an unsupported (110) slab of rutile TiO2 (space group P42/mnm) containing 2 cation layers (unpassivated) was studied in HSE06 on r2SCAN+rVV10 geometries (remark: not checked against measurements; these methods wrongly put other TiO2 phases below rutile), where its energy relative to bulk rutile (P42/mnm) equals 226.6 meV per cation.